Simulation summary

a (010)-oriented GdCo2Ni2B surface in Cmmm, No. 65 was studied in DFT-r2SCAN, where its surface energy equals 2.07 J/m². Within r²SCAN+rVV10, a (211)-oriented ordered Mg0.8Cd0.2Te surface in I-4, No. 82 is found to have a surface energy of 0.59 J/m².